Calculated properties

CAM-B3LYP gives a lead dopant on an indium site in ordered MgIn1.5Ga0.5O4 [R-3m] (site fraction 1/12) (remark: doubtful) a theoretical maximum bandgap in the neighbourhood of the Fermi energy of 3.451 eV.
LDA predicts that Nb substituting for Zr in ZrRhSb [F-43m] (1 in 8) has a theoretical maximum bandgap in the neighbourhood of the Fermi energy of 1.125 eV and a theoretical energy gap between occupied and unoccupied states of 0.000 eV.
PBEsol predicts that Ru substituting for Fe in La2FeAlO6 [I4/m] (1 in 4) (remark: not the ground state; doubtful) has a theoretical maximum bandgap in the neighbourhood of the Fermi energy of 0.330 eV.
HSE06+D3(BJ) predicts that the neutral bromine vacancy in YHBrI [P-6m2] (calculated in a cell of 32 atoms) has a theoretical maximum bandgap in the neighbourhood of the Fermi energy of 1.914 eV, a theoretical energy gap between occupied and unoccupied states of 1.074 eV, a total spin moment m_s of the cell of 1 Bohr magnetons and a maximum spin magnetic moment on a single atom of 0.140 Bohr magnetons.
r²SCAN gives a germanium dopant on an antimony site in FrMnSb [P4/nmm] (site fraction 1/8) a theoretical maximum bandgap in the neighbourhood of the Fermi energy of 0.567 eV and a theoretical energy gap between occupied and unoccupied states of 0.000 eV.
r²SCAN predicts that GeSi2 [P63/mmc] has a theoretical maximum bandgap in the neighbourhood of the Fermi energy of 0.400 eV and a theoretical energy gap between occupied and unoccupied states of 0.400 eV.
HSE06 gives Ag11SnP4Se16 [Cm] a theoretical maximum bandgap in the neighbourhood of the Fermi energy of 0.719 eV and a theoretical energy gap between occupied and unoccupied states of 0.000 eV.
revPBE0 predicts that a bismuth dopant on an antimony site (site 2 of 4) in CdAl4Sb4S [Cm] (site fraction 1/12) has a theoretical maximum bandgap in the neighbourhood of the Fermi energy of 1.982 eV and a theoretical energy gap between occupied and unoccupied states of 1.982 eV.
HSE06 gives Cd substituting for Bi (site 1 of 2) in GeBi2S2Te2 [R3m] (1 in 8) a theoretical maximum bandgap in the neighbourhood of the Fermi energy of 0.851 eV and a theoretical energy gap between occupied and unoccupied states of 0.000 eV.
HISS predicts that CaTiGeO5 [C2/c] has a theoretical maximum bandgap in the neighbourhood of the Fermi energy of 5.399 eV and a theoretical energy gap between occupied and unoccupied states of 5.399 eV.
N12-SX predicts that a carbon dopant on a selenium site in B4 MgSe (site fraction 1/24) has a theoretical maximum bandgap in the neighbourhood of the Fermi energy of 1.639 eV, a theoretical energy gap between occupied and unoccupied states of 1.543 eV and a total spin moment m_s of the cell of 2 Bohr magnetons. When undoped MgSe (zincblende, F-43m) is measured, the band gap is 4.0 eV.
SCAN0 predicts that ordered In0.6Al0.4N [R-3m] has a theoretical maximum bandgap in the neighbourhood of the Fermi energy of 3.586 eV and a theoretical energy gap between occupied and unoccupied states of 3.586 eV. As measured, In0.6Al0.4N (alloy, P63mc) has an optical gap of 2.3 eV (film, 298 K, apparent gap, high residual carrier concentration, optical transmittance).
HSE06 gives the neutral bromine vacancy (site 2 of 3) in MoBr4 [C2/m] (calculated in a cell of 30 atoms) a theoretical maximum bandgap in the neighbourhood of the Fermi energy of 0.297 eV, a theoretical energy gap between occupied and unoccupied states of 0.297 eV, a total spin moment m_s of the cell of 7 Bohr magnetons and a maximum spin magnetic moment on a single atom of 1.155 Bohr magnetons.
WC gives a strontium dopant on a calcium site (8-fold site) in Ca3C3Cl2 [Cmcm] (site fraction 1/12) a theoretical maximum bandgap in the neighbourhood of the Fermi energy of 1.249 eV and a theoretical energy gap between occupied and unoccupied states of 1.249 eV.
HSE06 gives a sulfur dopant on an oxygen site in Sr4Bi2O [P21/m] (site fraction 1/4) a theoretical maximum bandgap in the neighbourhood of the Fermi energy of 0.374 eV and a theoretical energy gap between occupied and unoccupied states of 0.374 eV.
HSE06 gives an antimony dopant on an aluminum site in calcium titanate-type MgAl2O4 (site fraction 1/12) a theoretical maximum bandgap in the neighbourhood of the Fermi energy of 3.873 eV and a theoretical energy gap between occupied and unoccupied states of 3.873 eV.
AM05 predicts that the neutral tin vacancy in Cd3Sn3WO12 [R3] (calculated in a cell of 38 atoms) (remark: doubtful: the moment doesn't fit the electron count, so bands are partly filled on this k-mesh) has a theoretical maximum bandgap in the neighbourhood of the Fermi energy of 1.602 eV and a theoretical energy gap between occupied and unoccupied states of 0.000 eV.
HSE06 gives a neutral Ba interstitial in Ba3VO5 [I4/mcm] (36-atom cell) a theoretical maximum bandgap in the neighbourhood of the Fermi energy of 1.819 eV, a theoretical energy gap between occupied and unoccupied states of 1.819 eV, a total spin moment m_s of the cell of 6 Bohr magnetons and a maximum spin magnetic moment on a single atom of 1.459 Bohr magnetons.
LDA predicts that a tin dopant on an aluminum site in zinc-blende AlAs [F-43m] (site fraction 1/16) has a theoretical maximum bandgap in the neighbourhood of the Fermi energy of 1.212 eV and a theoretical energy gap between occupied and unoccupied states of 0.000 eV. As measured, undoped AlAs (F-43m) has a band gap of 2.16 eV (298 K).
mBJ gives a neutral Te vacancy (site 2 of 2) in Ge4SeTe3 [Cm] (24-atom cell) a theoretical maximum bandgap in the neighbourhood of the Fermi energy of 0.466 eV and a theoretical energy gap between occupied and unoccupied states of 0.466 eV.
HSE06 predicts that a bismuth dopant on an arsenic site (next to 4 Ga) in In2Ga2BAs5 [I-4m2] (site fraction 1/25) has a theoretical maximum bandgap in the neighbourhood of the Fermi energy of 0.470 eV and a theoretical energy gap between occupied and unoccupied states of 0.470 eV.
HSE06 gives a bismuth dopant on a niobium site (6-fold site) in NbSeO5 [P1] (site fraction 1/4) a theoretical maximum bandgap in the neighbourhood of the Fermi energy of 2.925 eV and a theoretical energy gap between occupied and unoccupied states of 2.925 eV.
PBE0 predicts that Ag3Ga2AlSe6 [I-4] has a theoretical maximum bandgap in the neighbourhood of the Fermi energy of 2.236 eV and a theoretical energy gap between occupied and unoccupied states of 2.236 eV.
B3LYP predicts that a niobium dopant on a tin site in stannite-type Cu2ZnSnS4 (site fraction 1/4) has a theoretical maximum bandgap in the neighbourhood of the Fermi energy of 0.997 eV, a theoretical energy gap between occupied and unoccupied states of 0.997 eV, a total spin moment m_s of the cell of 1 Bohr magnetons and a maximum spin magnetic moment on a single atom of 0.666 Bohr magnetons.